First-principles data

* rhombohedral ScNbMn<sub>4</sub> in R3m: r²SCAN+rVV10 volume 15.3 Å³ per atom
* tetragonal KV<sub>2</sub>Te<sub>2</sub> in I4/mmm: r²SCAN+rVV10 volume 25.5 Å³ per atom
* tetragonal Ni<sub>2</sub>Pd<sub>5</sub>Sn in P4/mmm: r²SCAN volume 14.5 Å³ per atom
* orthorhombic LaHfNbO<sub>5</sub> in Pbam: r²SCAN volume 13.7 Å³ per atom